{"compound": "LaMoN3", "space_group": "R3c", "method": "r2SCAN shifted to the HSE06 gap", "ordinary index no at 589 nm (E ⊥ c)": 4.15, "nc(589 nm)": 3.34}
{"compound": "La4CrOSe6", "space_group": "Pmn21", "method": "r2SCAN shifted to the HSE06 gap", "refractive index at 589 nm for light polarized along a": 2.72, "refractive index at 589 nm for light polarized along b": 2.67, "nc(589 nm)": 2.77}
{"compound": "YInGa2S6", "space_group": "C2/c", "method": "r2SCAN shifted to the HSE06 gap", "refractive index at 589 nm for light polarized along b": 2.58, "n (λ = 589 nm, E at 25° to a)": 2.62, "refractive index at 37° from [001] at a wavelength of 589 nm": 2.66}
{"compound": "KBaTaO4", "space_group": "I4mm, tetragonal", "method": "r2SCAN shifted to the HSE06 gap", "ordinary index no at 589 nm (E ⊥ c)": 1.98, "nc(589 nm)": 2.05}
{"compound": "MoF4", "space_group": "Fmmm, orthorhombic", "method": "r2SCAN+U+rVV10 shifted to the HSE06 gap", "refractive index at 589 nm for light polarized along a": 1.71, "refractive index at 589 nm for light polarized along b": 1.71, "nc(589 nm)": 1.91}
{"compound": "KLiPtBr6", "space_group": "P312, trigonal", "method": "r2SCAN+rVV10 shifted to the HSE06 gap", "ordinary index no at 589 nm (E ⊥ c)": 2.25, "nc(589 nm)": 2.13}
{"compound": "K2VF6", "space_group": "C2/m, monoclinic", "method": "r2SCAN+U shifted to the HSE06 gap", "refractive index at 27° from [001] at a wavelength of 589 nm": 1.53, "n (λ = 589 nm, E at 27° to a)": 1.56, "refractive index at 589 nm for light polarized along b": 1.56}
{"compound": "Cs3Na2CeBr9", "space_group": "P-3m1", "method": "r2SCAN+rVV10 shifted to the HSE06 gap", "ordinary index no at 589 nm (E ⊥ c)": 1.97, "nc(589 nm)": 2.16}